Computed values

| crystal | symmetry | method | energy of formation [eV per atom] |
|---|---|---|---|
| NaPdH3 | Pm-3m | r2SCAN | -0.30 |
| Mg2RhIn3 | Pmma | r2SCAN | -0.34 |
| CaCdF4 | P4/mmm | r2SCAN | -3.37 |
| Gd2MgSe4 | Fd-3m | r²SCAN+rVV10 | -1.93 |
| LiNpICl4 | C2/m | r²SCAN+rVV10 | -1.94 |
| Rb4H2S | I4_1/amd | r²SCAN+rVV10 | -0.65 |
| RbCeNiSe3 | Cmcm | r²SCAN+rVV10 | -1.41 |
| Er3NiAl3Ge2 | P-62m | r2SCAN | -0.82 |
| C22H22N2O6 | P-1 | r²SCAN+rVV10 | -0.30 |
| Cs2TlF4 | I4/mmm | r2SCAN | -2.50 |
| Mo5CrGa2 | P-4m2 | r2SCAN | -0.11 |
| Tl3ErI6 | C2 | r²SCAN+rVV10 | -1.04 |
| Pd3AgB | Pm-3m | r2SCAN | -0.18 |
| Ti2Co2In | P4/mbm | r2SCAN | -0.26 |
| Ba2AlO3F | P4/nmm | r2SCAN | -3.31 |
| SrSiS3 | C2/m | r2SCAN | -1.46 |
| Ti2NbV2B6 | Cmmm | r2SCAN | -0.90 |
| Ca2Au6Al3 | R-3c | r2SCAN | -0.68 |
| La2Rh5B4 | Fmmm | r2SCAN | -0.76 |
| Na2NiSnF8 | Cmmm | r²SCAN+U | -2.72 |
| Ti6C4Bi | Cmcm | r2SCAN | -0.78 |
| Tl3Mg2PaTe6 | C2/m | r²SCAN+rVV10 | -0.77 |
| RhO(OH) | Pmn21 | r2SCAN | -1.02 |
| BaCaMgBi2 | Cmc21 | r²SCAN+rVV10 | -1.01 |